{"formula": "H-terminated Si(111) with one H per top-layer Si atom", "case": "etch step (*Si)SiCl3 + HF(g) + H2O(g) → *SiH + H2O(g) + SiCl3F(g) (HF breaking the last Si-Si back bond, with H2O as the proton's relay), surface unit cell of 1.15 nm²", "xc": "r2SCAN+rVV10", "ΔZPE of co-adsorption of both reactants, pre-reaction [eV]": 0.15, "change in zero-point energy from the separated reactants to the separated products [eV]": 0.01}